compound, symmetry, system, functional, defect formation energy [eV]
BaAg, "Pnma, #62", "neutral Ba-site vacancy, Ba-rich limit", r²SCAN, 1.71
Sr3In5, Cmcm, "neutral Sr vacancy, site 4c at 0 0.13 0.25, Sr-rich", r²SCAN, 2.40
Sc2Zr2N3, "C2/m, #12", "neutral Zr-site vacancy, Zr-rich limit", r²SCAN, 3.26
KLi2As, "Pmmn, #59", "neutral K-site vacancy, K-rich limit", r²SCAN, 1.72
Ba2LaTi3O9, "Cmmm, #65", "neutral Ti-site vacancy, 4j site at (0, 0.17, 0.5), Ti-rich conditions", r2SCAN+U, 3.38
SrBi2O6, "P-31m, #162", "neutral O-site vacancy, O-rich limit", r²SCAN, 1.90
Ba3WN4, "Pbca, #61", "neutral W-site vacancy, W-rich limit", r²SCAN, 6.83
Ac4PtSe3, "Cmmm, #65", "neutral Se-site vacancy, 2b site (0.5, 0, 0), under Se-rich conditions", r2SCAN+rVV10, 4.89